Relaxed structures from a DFT study of interstitial Cu at the Frank partial of vacancy type in Si (Fd-3m)

They can include metastable forms and reference structures, such as a clean host or a free molecule. Learned potentials proposed many of the starting structures, and made any amorphous part.

The defect in the dipole's cell (CuSi616, net moment 1 μB), relaxed in r2SCAN:
617
Lattice="21.269 -20.057 -2.2998 19.0102 20.057 1.6686 0 0 15.3992" pbc="T T T"
Si 34.02 -6.085 -0.574
Si 34.026 -3.693 -0.591
Si 36.249 -2.802 -0.602
Si 31.846 -7.095 -0.536
Si 29.502 -3.164 -0.458
Si 22.97 -13.398 -0.355
Si 23.006 -11.05 -0.359
Si 29.702 -10.624 -0.437
Si 25.233 -10.191 -0.384
Si 25.269 -7.84 -0.383
Si 20.753 -7.281 -0.354
Si 27.447 -6.858 -0.413
Si 20.77 -4.968 -0.353
Si 27.502 -4.502 -0.385
Si 22.982 -4.191 -0.358
Si 18.638 -1.132 -0.379
Si 18.397 -17.285 -0.334
Si 20.675 -16.531 -0.341
Si 20.712 -14.182 -0.336
Si 16.152 -13.312 -0.3
Si 16.188 -10.944 -0.294
Si 18.474 -10.33 -0.326
Si 18.509 -8.007 -0.336
Si 14.025 -6.858 -0.294
Si 14.049 -4.527 -0.33
Si 16.358 -4.158 -0.346
Si 22.921 -1.896 -0.319
Si 25.076 -1.088 -0.279
Si 11.756 -9.678 -0.196
Si 11.732 -7.294 -0.164
Si 7.348 -6.027 -0.086
Si 25.095 1.176 -0.15
Si 7.384 -3.616 -0.041
Si 9.659 -2.873 -0.046
Si 2.796 -0.378 0.049
Si 7.306 0.44 0.136
Si 9.545 -0.346 0.248
Si 29.265 1.241 0.944
Si 30.757 -0.583 1.101
Si 13.204 -1.359 1.269
Si 33.053 -0.552 1.267
Si 39.664 -0.382 1.308
Si 37.407 0.385 1.288
Si 30.72 -6.406 1.408
Si 30.723 -4.009 1.385
Si 32.931 -2.98 1.367
Si 15.484 -1.136 1.423
Si 30.407 3.296 1.369
Si 32.791 3.65 1.367
Si 32.879 6.088 1.406
Si 26.351 -13.277 1.545
Si 26.38 -10.906 1.534
Si 28.565 -9.921 1.499
Si 28.601 -7.544 1.496
Si 24.126 -7.148 1.55
Si 19.685 -1.909 1.539
Si 15.461 1.128 1.52
Si 28.533 7.437 1.477
Si 28.508 9.808 1.513
Si 21.831 -17.291 1.581
Si 24.094 -16.497 1.574
Si 17.288 -14.125 1.613
Si 24.119 -14.137 1.567
Si 19.569 -13.426 1.592
Si 19.609 -11.085 1.593
Si 21.864 -10.321 1.57
Si 15.108 -10.07 1.639
Si 21.897 -7.985 1.569
Si 15.115 -7.726 1.625
Si 17.408 -7.225 1.591
Si 17.441 -4.928 1.577
Si 24.147 -4.815 1.568
Si 19.665 -4.215 1.57
Si 26.345 -3.89 1.56
Si 12.973 -3.641 1.593
Si 21.842 -1.143 1.585
Si 21.818 1.159 1.636
Si 17.572 1.948 1.589
Si 23.961 4.201 1.618
Si 26.254 4.595 1.562
Si 26.259 6.934 1.573
Si 21.781 8.05 1.637
Si 21.792 10.369 1.642
Si 24.069 11.004 1.603
Si 24.084 13.363 1.621
Si 12.835 -10.61 1.71
Si 26.242 -1.572 1.672
Si 23.982 1.922 1.725
Si 17.368 4.224 1.67
Si 12.774 4.406 1.739
Si 19.565 5.008 1.651
Si 19.546 7.315 1.666
Si 14.986 7.793 1.714
Si 15.015 10.152 1.722
Si 17.24 11.037 1.688
Si 17.266 13.39 1.692
Si 19.52 14.189 1.666
Si 19.545 16.539 1.677
Si 21.818 17.297 1.665
Si 8.405 -6.96 1.823
Si 10.655 -6.345 1.787
Si 10.665 -3.93 1.837
Si 12.797 6.781 1.758
Si 10.556 10.564 1.777
Si 3.962 -3.54 1.913
Si 6.235 -2.79 1.9
Si 3.974 2.799 1.95
Si 10.69 3.135 1.936
Si 6.215 3.652 1.94
Si 6.225 6.042 1.916
Si 8.407 7.033 1.884
Si 6.182 -0.381 2.034
Si 3.94 0.409 1.985
Si 10.571 0.674 2.231
Si 27.968 -0.076 2.373
Si 12.624 -0.114 3.136
Si 29.847 -1.11 3.201
Si 36.313 -0.409 3.225
Si 34.082 0.379 3.208
Si 31.861 -7.116 3.334
Si 34.036 -6.106 3.298
Si 34.061 -3.721 3.291
Si 36.273 -2.807 3.256
Si 33.973 2.804 3.269
Si 36.252 3.563 3.259
Si 29.704 -10.63 3.419
Si 27.458 -6.882 3.441
Si 29.62 -3.455 3.393
Si 16.498 -1.892 3.36
Si 14.247 1.582 3.437
Si 29.566 4.16 3.399
Si 29.588 6.532 3.415
Si 31.854 7.06 3.352
Si 18.402 -17.282 3.513
Si 20.678 -16.529 3.507
Si 20.714 -14.18 3.513
Si 22.972 -13.398 3.495
Si 16.165 -13.316 3.549
Si 23.007 -11.049 3.491
Si 18.472 -10.336 3.523
Si 25.236 -10.195 3.466
Si 18.498 -8.016 3.514
Si 25.269 -7.844 3.47
Si 20.739 -7.295 3.496
Si 20.744 -4.986 3.497
Si 14.048 -4.529 3.518
Si 27.484 -4.531 3.477
Si 16.358 -4.159 3.5
Si 22.946 -4.214 3.491
Si 22.83 -1.927 3.523
Si 18.648 -1.133 3.451
Si 18.606 1.166 3.503
Si 20.756 1.937 3.545
Si 27.297 3.707 3.52
Si 22.876 4.97 3.547
Si 25.168 7.799 3.507
Si 25.162 10.143 3.515
Si 27.431 10.717 3.458
Si 16.188 -10.95 3.555
Si 14.023 -6.861 3.555
Si 24.952 -1.11 3.557
Si 13.979 3.862 3.637
Si 20.665 4.243 3.565
Si 16.168 4.813 3.605
Si 16.157 7.139 3.629
Si 22.885 7.271 3.553
Si 18.38 7.994 3.597
Si 18.393 10.327 3.606
Si 20.644 11.106 3.573
Si 20.669 13.444 3.584
Si 16.118 14.127 3.622
Si 22.944 14.156 3.555
Si 16.136 16.492 3.619
Si 18.391 17.298 3.605
Si 11.753 -9.685 3.653
Si 11.731 -7.299 3.685
Si 24.91 1.155 3.702
Si 11.66 7.47 3.697
Si 11.694 9.856 3.699
Si 13.872 10.864 3.654
Si 13.896 13.239 3.651
Si 7.346 -6.025 3.764
Si 7.382 -3.614 3.808
Si 9.657 -2.872 3.803
Si 9.55 6.306 3.808
Si 2.794 -0.376 3.896
Si 0.541 0.39 3.875
Si 27.184 1.408 3.941
Si 7.354 2.872 3.869
Si 9.542 3.879 3.855
Si 7.303 0.441 3.987
Si 9.545 -0.345 4.099
Si 30.804 0.274 4.955
Si 13.212 -1.358 5.116
Si 33.013 -0.477 5.119
Si 32.922 -2.925 5.204
Si 39.689 -0.382 5.171
Si 37.446 0.39 5.158
Si 30.599 2.906 5.176
Si 32.862 3.656 5.215
Si 30.746 -6.435 5.295
Si 30.786 -4.045 5.299
Si 15.495 -1.135 5.266
Si 32.9 6.085 5.254
Si 21.829 -17.29 5.434
Si 24.093 -16.496 5.426
Si 24.119 -14.136 5.418
Si 19.575 -13.424 5.444
Si 26.352 -13.276 5.397
Si 19.609 -11.085 5.444
Si 26.382 -10.904 5.388
Si 21.864 -10.322 5.42
Si 28.569 -9.923 5.356
Si 21.891 -7.989 5.418
Si 28.61 -7.543 5.358
Si 17.398 -7.235 5.441
Si 24.118 -7.151 5.398
Si 17.428 -4.937 5.428
Si 24.123 -4.821 5.413
Si 19.648 -4.223 5.422
Si 26.311 -3.881 5.401
Si 12.974 -3.64 5.442
Si 19.648 -1.918 5.391
Si 21.794 -1.147 5.439
Si 15.468 1.13 5.36
Si 17.581 1.946 5.424
Si 26.226 4.599 5.438
Si 26.247 6.936 5.429
Si 28.523 7.436 5.351
Si 28.504 9.807 5.375
Si 24.067 11.003 5.448
Si 17.297 -14.122 5.467
Si 15.101 -10.082 5.488
Si 15.106 -7.737 5.474
Si 26.108 -1.578 5.516
Si 21.729 1.153 5.498
Si 17.367 4.222 5.516
Si 23.934 4.199 5.479
Si 19.563 5.006 5.495
Si 19.544 7.313 5.513
Si 21.779 8.048 5.483
Si 21.789 10.368 5.49
Si 17.239 11.037 5.538
Si 17.266 13.39 5.542
Si 24.082 13.363 5.469
Si 19.519 14.189 5.515
Si 19.545 16.54 5.527
Si 21.817 17.3 5.513
Si 12.825 -10.626 5.558
Si 10.655 -6.344 5.634
Si 23.868 1.924 5.586
Si 12.775 4.405 5.589
Si 12.797 6.781 5.609
Si 14.986 7.792 5.565
Si 15.014 10.151 5.574
Si 10.563 10.549 5.642
Si 8.404 -6.955 5.674
Si 10.666 -3.929 5.684
Si 6.232 -2.786 5.75
Si 8.408 7.029 5.738
Si 3.959 -3.536 5.762
Si 3.93 0.408 5.839
Si 3.971 2.798 5.801
Si 10.691 3.135 5.786
Si 6.213 3.65 5.792
Si 6.224 6.039 5.768
Si 6.176 -0.379 5.885
Si 27.709 0.133 5.883
Si 10.579 0.674 6.081
Si 29.73 -0.7 6.8
Si 12.636 -0.112 6.985
Si 34.035 -6.08 7.146
Si 34.05 -3.681 7.135
Si 29.595 -3.182 7.134
Si 36.274 -2.8 7.107
Si 36.318 -0.404 7.079
Si 34.097 0.397 7.051
Si 34.007 2.817 7.128
Si 36.274 3.569 7.118
Si 29.606 3.989 7.143
Si 31.877 -7.125 7.211
Si 16.488 -1.895 7.216
Si 29.606 6.422 7.214
Si 31.851 7.039 7.193
Si 22.975 -13.392 7.346
Si 23.012 -11.04 7.341
Si 29.708 -10.632 7.274
Si 25.243 -10.176 7.315
Si 25.281 -7.817 7.315
Si 20.732 -7.3 7.346
Si 27.473 -6.823 7.282
Si 20.731 -4.993 7.347
Si 27.511 -4.445 7.297
Si 22.931 -4.221 7.341
Si 18.635 -1.135 7.313
Si 14.264 1.582 7.287
Si 27.427 10.723 7.308
Si 18.403 -17.28 7.376
Si 20.68 -16.528 7.364
Si 20.716 -14.178 7.366
Si 16.165 -13.315 7.399
Si 16.186 -10.951 7.406
Si 18.469 -10.338 7.373
Si 18.493 -8.02 7.364
Si 14.02 -6.865 7.404
Si 14.044 -4.532 7.368
Si 16.353 -4.162 7.352
Si 22.767 -1.939 7.381
Si 24.871 -1.115 7.418
Si 18.567 1.164 7.363
Si 20.706 1.939 7.414
Si 27.302 3.704 7.358
Si 20.648 4.245 7.419
Si 22.858 4.974 7.403
Si 22.876 7.274 7.406
Si 25.156 7.807 7.355
Si 18.379 7.993 7.446
Si 25.158 10.151 7.362
Si 20.642 11.106 7.422
Si 20.666 13.446 7.434
Si 22.94 14.161 7.401
Si 11.751 -9.689 7.499
Si 11.728 -7.302 7.533
Si 24.835 1.152 7.539
Si 13.98 3.86 7.487
Si 16.168 4.81 7.455
Si 16.157 7.137 7.48
Si 18.391 10.327 7.456
Si 13.878 10.856 7.515
Si 13.908 13.228 7.518
Si 16.125 14.124 7.478
Si 16.148 16.489 7.479
Si 18.4 17.298 7.461
Si 7.344 -6.015 7.609
Si 11.663 7.464 7.553
Si 11.7 9.847 7.561
Si 7.383 -3.608 7.656
Si 9.659 -2.87 7.652
Si 0.535 0.391 7.746
Si 27.106 1.414 7.69
Si 7.354 2.871 7.72
Si 9.543 3.877 7.707
Si 9.552 6.302 7.662
Si 2.791 -0.377 7.759
Si 7.305 0.44 7.835
Si 9.547 -0.344 7.946
Si 30.725 0.373 8.749
Si 32.943 -0.431 8.929
Si 32.897 -2.875 9.041
Si 13.214 -1.357 8.969
Si 39.656 -0.38 9.04
Si 37.395 0.39 9.038
Si 30.594 2.93 9.037
Si 30.714 -6.341 9.106
Si 30.724 -3.901 9.079
Si 15.495 -1.135 9.126
Si 32.862 3.665 9.062
Si 32.9 6.088 9.103
Si 26.353 -13.269 9.246
Si 26.384 -10.894 9.235
Si 28.568 -9.904 9.198
Si 28.61 -7.516 9.194
Si 24.119 -7.146 9.244
Si 26.316 -3.868 9.235
Si 15.468 1.129 9.224
Si 28.535 7.398 9.154
Si 28.509 9.783 9.201
Si 21.831 -17.289 9.288
Si 24.094 -16.493 9.278
Si 17.289 -14.125 9.319
Si 24.12 -14.132 9.269
Si 19.57 -13.426 9.295
Si 19.608 -11.086 9.294
Si 21.864 -10.321 9.269
Si 15.102 -10.077 9.337
Si 21.892 -7.988 9.266
Si 15.107 -7.733 9.324
Si 17.398 -7.233 9.292
Si 17.428 -4.936 9.28
Si 24.128 -4.818 9.254
Si 19.648 -4.223 9.276
Si 12.975 -3.639 9.292
Si 19.638 -1.918 9.256
Si 26.073 -1.573 9.343
Si 21.782 -1.147 9.312
Si 17.58 1.945 9.299
Si 23.935 4.199 9.323
Si 26.228 4.618 9.265
Si 19.554 5.007 9.35
Si 26.247 6.95 9.266
Si 21.773 8.052 9.335
Si 21.787 10.372 9.339
Si 24.06 11.019 9.289
Si 24.08 13.374 9.314
Si 12.828 -10.617 9.407
Si 21.702 1.154 9.354
Si 23.835 1.926 9.439
Si 17.361 4.221 9.37
Si 12.777 4.402 9.441
Si 19.541 7.314 9.365
Si 14.989 7.789 9.42
Si 15.018 10.148 9.433
Si 17.241 11.037 9.392
Si 17.267 13.39 9.4
Si 19.52 14.19 9.37
Si 19.545 16.54 9.385
Si 21.818 17.298 9.369
Si 8.405 -6.95 9.511
Si 10.657 -6.341 9.482
Si 10.667 -3.927 9.534
Si 12.799 6.777 9.464
Si 10.569 10.542 9.506
Si 3.963 -3.539 9.615
Si 6.235 -2.788 9.601
Si 27.682 0.136 9.6
Si 10.692 3.133 9.637
Si 6.214 3.65 9.643
Si 6.225 6.04 9.62
Si 8.41 7.027 9.591
Si 6.183 -0.38 9.736
Si 3.94 0.409 9.69
Si 3.972 2.799 9.652
Si 10.574 0.673 9.93
Si 29.688 -0.638 10.592
Si 12.627 -0.115 10.836
Si 33.928 0.396 10.946
Si 31.837 -7.063 11.038
Si 34.011 -6.053 10.994
Si 34.002 -3.651 10.989
Si 29.583 -3.129 10.993
Si 36.239 -2.793 10.962
Si 36.21 -0.397 10.954
Si 33.976 2.821 10.986
Si 36.256 3.563 10.972
Si 29.592 4.049 10.983
Si 31.852 7.051 11.04
Si 29.704 -10.618 11.117
Si 27.478 -6.814 11.125
Si 27.517 -4.433 11.133
Si 16.496 -1.889 11.076
Si 14.252 1.579 11.142
Si 29.6 6.461 11.056
Si 27.428 10.731 11.133
Si 18.391 -17.28 11.227
Si 20.673 -16.527 11.215
Si 20.714 -14.177 11.216
Si 22.974 -13.39 11.196
Si 16.162 -13.309 11.249
Si 23.012 -11.038 11.19
Si 18.471 -10.335 11.223
Si 25.244 -10.171 11.164
Si 18.497 -8.016 11.214
Si 25.285 -7.811 11.16
Si 20.738 -7.297 11.195
Si 20.742 -4.99 11.197
Si 14.05 -4.524 11.219
Si 16.359 -4.156 11.206
Si 22.945 -4.221 11.191
Si 22.791 -1.939 11.242
Si 18.645 -1.131 11.182
Si 18.592 1.167 11.233
Si 27.292 3.744 11.178
Si 22.857 4.975 11.248
Si 25.149 7.845 11.181
Si 25.154 10.177 11.199
Si 16.188 -10.945 11.256
Si 11.757 -9.673 11.347
Si 14.026 -6.856 11.254
Si 24.902 -1.119 11.285
Si 20.738 1.941 11.296
Si 13.981 3.857 11.34
Si 20.649 4.247 11.268
Si 16.169 4.808 11.309
Si 16.16 7.134 11.333
Si 22.878 7.277 11.253
Si 18.381 7.993 11.3
Si 18.396 10.326 11.308
Si 20.645 11.106 11.274
Si 20.67 13.445 11.286
Si 16.12 14.131 11.333
Si 22.945 14.157 11.255
Si 16.133 16.497 11.338
Si 18.39 17.299 11.317
Si 11.734 -7.29 11.383
Si 24.815 1.149 11.383
Si 27.075 1.446 11.391
Si 11.664 7.463 11.408
Si 11.703 9.847 11.422
Si 13.874 10.869 11.365
Si 13.897 13.249 11.371
Si 7.348 -6.026 11.46
Si 7.385 -3.615 11.507
Si 9.659 -2.873 11.503
Si 9.553 6.301 11.513
Si 2.798 -0.378 11.604
Si 0.545 0.392 11.588
Si 7.355 2.87 11.57
Si 9.543 3.877 11.557
Si 7.306 0.44 11.686
Si 9.546 -0.346 11.797
Si 30.39 0.483 12.644
Si 13.206 -1.359 12.819
Si 32.834 -2.885 12.919
Si 32.707 -0.446 12.853
Si 39.663 -0.382 12.868
Si 37.406 0.391 12.854
Si 30.549 3.018 12.889
Si 32.842 3.681 12.915
Si 28.564 -9.902 13.045
Si 28.597 -7.515 13.047
Si 30.688 -6.323 12.964
Si 30.661 -3.88 12.979
Si 15.486 -1.135 12.976
Si 26.2 4.712 13.048
Si 32.894 6.105 12.957
Si 28.525 7.471 12.979
Si 28.506 9.831 13.038
Si 21.832 -17.29 13.133
Si 24.095 -16.494 13.124
Si 24.12 -14.133 13.117
Si 19.565 -13.426 13.144
Si 26.352 -13.269 13.094
Si 19.608 -11.085 13.143
Si 26.381 -10.895 13.084
Si 21.865 -10.319 13.119
Si 21.899 -7.983 13.115
Si 17.411 -7.221 13.142
Si 24.129 -7.143 13.095
Si 17.443 -4.924 13.131
Si 24.151 -4.811 13.104
Si 19.667 -4.212 13.127
Si 26.353 -3.879 13.091
Si 12.974 -3.641 13.143
Si 19.676 -1.906 13.116
Si 15.462 1.128 13.074
Si 17.573 1.946 13.15
Si 26.239 7.021 13.089
Si 24.068 11.006 13.15
Si 17.282 -14.126 13.169
Si 15.116 -10.058 13.187
Si 15.12 -7.717 13.175
Si 26.214 -1.568 13.151
Si 21.829 -1.136 13.177
Si 27.874 0.159 13.197
Si 21.787 1.167 13.23
Si 17.367 4.222 13.223
Si 23.937 4.205 13.167
Si 19.563 5.007 13.204
Si 19.546 7.314 13.217
Si 21.78 8.052 13.186
Si 21.791 10.37 13.191
Si 17.242 11.037 13.24
Si 17.27 13.39 13.247
Si 24.084 13.364 13.17
Si 19.522 14.189 13.218
Si 19.547 16.539 13.232
Si 21.82 17.298 13.217
Si 12.843 -10.59 13.259
Si 10.656 -6.343 13.335
Si 23.945 1.929 13.347
Si 12.777 4.399 13.292
Si 12.802 6.771 13.313
Si 14.989 7.789 13.266
Si 15.02 10.148 13.276
Si 10.551 10.582 13.341
Si 8.406 -6.958 13.369
Si 10.666 -3.929 13.385
Si 8.408 7.037 13.436
Si 3.964 -3.541 13.464
Si 6.236 -2.791 13.451
Si 3.942 0.408 13.538
Si 3.975 2.799 13.501
Si 10.691 3.132 13.487
Si 6.216 3.653 13.491
Si 6.226 6.044 13.467
Si 6.184 -0.382 13.585
Si 10.572 0.672 13.781
Cu 29.597 -0.823 14.53
Si 12.624 -0.115 14.687
Si 33.98 0.385 14.719
Si 36.244 -0.404 14.751
Si 33.949 2.81 14.835
Si 36.237 3.561 14.826
Si 29.569 4.245 14.79
Si 16.491 -1.891 14.92
Si 27.284 3.89 14.927
Si 29.598 6.593 14.883
Si 31.866 7.088 14.892
Si 14.248 1.58 14.992
Si 27.379 1.584 14.965
Si 27.432 10.72 14.999
Si 18.594 1.167 15.074
Si 20.74 1.939 15.132
Si 20.663 4.246 15.121
Si 22.874 4.977 15.101
Si 22.884 7.277 15.105
Si 25.165 7.811 15.059
Si 18.382 7.994 15.149
Si 25.162 10.152 15.067
Si 20.647 11.105 15.124
Si 20.671 13.444 15.135
Si 22.946 14.155 15.106
Si 13.981 3.858 15.19
Si 16.169 4.812 15.158
Si 16.159 7.137 15.181
Si 11.661 7.469 15.245
Si 11.696 9.855 15.248
Si 18.396 10.326 15.157
Si 13.872 10.865 15.202
Si 13.896 13.241 15.199
Si 16.118 14.129 15.173
Si 16.132 16.494 15.174
Si 18.389 17.298 15.158
Si 0.542 0.391 15.427
Si 7.355 2.871 15.418
Si 9.542 3.879 15.405
Si 9.552 6.305 15.358
